First-principles data

the gas-phase ion-pair formation e⁻ + PtBr2 → PtBr⁺ + Br⁻ + e⁻
functional: r2SCAN-D4//ωB97X-D3(BJ)
remark: not checked against measurements
0 K thermochemical limit for the reaction: 9.47 eV

dissociation of adsorbed NH₃ into adsorbed NH₂ and H on Mo(110) with 1.1 preadsorbed ethylbenzene molecules per nm², 1.75 nm² cell, PhEt: ethylbenzene
functional: rev-vdW-DF2
remark: this method missed its lab check on clean surfaces' barriers
transition-state energy relative to the adsorbed reactant: 0.76 eV
reverse activation energy relative to the separately adsorbed products: 1.64 eV

gaseous Ru(iPrCp)2, name: bis(isopropylcyclopentadienyl)ruthenium
functional: PBE0-D3(BJ)//ωB97X-D3(BJ)
remark: an electronic state is unsure
vertical ionisation energy (VIE): 6.94 eV

an isolated pair of neutral V and Hg atoms, lowest electronic state found, relative to the separate atoms
functional: scalar-relativistic LDA
remark: not checked against measurements
E_int at R = 0.7 Å: 741.9 eV
E_int at R = 0.8 Å: 434.9 eV
E_int at R = 0.9 Å: 265.7 eV
E_int at R = 1 Å: 167.4 eV
E_int at R = 1.1 Å: 107.7 eV
E_int at R = 1.2 Å: 70.66 eV

a-InGaO (In:Ga = 3:1), 11 non-hydroxyl O atoms (those within 4 Å of the defect) at interstitial H (charge +1; as a hydroxyl; nearest metals In at 2.7 Å, In at 2.8 Å, In at 2.8 Å, Ga at 3.0 Å and In at 3.2 Å)
functional: DFT (r2SCAN)
remark: not checked against measurements; a learned potential made the glass; includes a lasting rearrangement of the glass; without the cell's charged background, about 0.2 eV higher per unit of positive charge
mean initial-state chemical shift in O 1s binding energy with respect to the same sites in the defect-free host: -0.02 eV

the gas-phase oxidative addition Rh(MeCp) + HCl → RhH(MeCp)Cl
functional: CCSD(T)//ωB97X-D3(BJ)
remark: the same calculation in ωB97M-V missed its lab check on transition metals' reaction enthalpies
enthalpy change from reactants to products at 298 K: -221.5 kJ/mol

gaseous CoHCl
functional: PBE0-D3(BJ)
Co-H internuclear separation (center-ligand): 1.561 Å
Co-Cl internuclear separation (center-ligand): 2.139 Å
intrinsic atomic orbital partial charge on the central cobalt: 1.13 e
Q_Bader of the central Co: 1.05 e

a-InGaZnO (In:Ga:Zn = 5:1:3), In atom (bonded to 5 O at 2.07 to 2.17 Å) (the lower in coupling of 2 such), quenched, defect-free, sample ID 4
functional: HSE06 on r2SCAN geometries
remark: such values missed their lab check, which had only other elements; a learned potential made the glass; the sign means little, as η is near 1
nuclear quadrupole interaction constant C_Q(¹¹⁵In): 204 MHz